DFT results

[Stillinger-Weber (force field)] Mo4Se5STe2, sheet: E_mix (reference: Mo2S3Te and Mo2Se3Te sheets of the same type) = 2.180 meV per atom